First-principles data

- the gas-phase dissociation FeBr2(CO) → FeBr2 + CO: B2GP-PLYP-D3(BJ)//ωB97X-D3(BJ) (remark: not checked against measurements) BDE at 0 K 0.53 eV
- the gas-phase dissociation SnEt2 → SnEt + C2H5: r²SCAN-D4//ωB97X-D3(BJ) (remark: not checked against measurements) BDE at 0 K 1.93 eV
- gas-phase dissociation VO(OiPr) → VO + OiPr: PBE0-D3(BJ)//ωB97X-D3(BJ) (remark: not checked against measurements) BDE at 0 K 3.80 eV
- dissociation of gaseous InCl2(OSiH3) into InCl2 and SiH3O: ωB97M-V//ωB97X-D3(BJ) (remark: not checked against measurements) BDE at 0 K 3.65 eV
- gas-phase dissociation Ti(NHMe)(OMe)3 → Ti(OMe)3 + NHMe: PBE0-D3(BJ)//ωB97X-D3(BJ) (remark: not checked against measurements) BDE at 0 K 3.06 eV
- gas-phase dissociation CH2=CMeCOOMe → CH3OCO + CH3CCH2, parent molecule: methyl methacrylate: r²SCAN-D4//ωB97X-D3(BJ) (remark: not checked against measurements) BDE at 0 K 4.04 eV
- gas-phase dissociation GeH3(OiPr) → GeH3 + OiPr: CCSD(T)//ωB97X-D3(BJ) (remark: not checked against measurements) BDE at 0 K 3.85 eV
- gas-phase dissociation SeCl(NEtMe) → Se(NEtMe) + Cl: B2GP-PLYP-D3(BJ)//ωB97X-D3(BJ) (remark: not checked against measurements) BDE at 0 K 2.48 eV
- gas-phase dissociation SnMeBr3 → SnMeBr2 + Br: B2GP-PLYP-D3(BJ)//ωB97X-D3(BJ) (remark: not checked against measurements) BDE at 0 K 3.19 eV
- the gas-phase dissociation SiFClBrI → SiFClBr + I: CCSD(T)//ωB97X-D3(BJ) (remark: not checked against measurements) BDE at 0 K 3.12 eV
- gas-phase dissociation dmae → (CH3)2NCH2CHO + H, parent molecule: 2-dimethylaminoethoxyl radical: r²SCAN-D4//ωB97X-D3(BJ) (remark: not checked against measurements) BDE at 0 K 1.12 eV
- gas-phase dissociation WCp(CO)2(NO) → WCp(CO)(NO) + CO: B2GP-PLYP-D3(BJ)//ωB97X-D3(BJ) (remark: not checked against measurements; a ground state's spin is unsure) BDE at 0 K 2.76 eV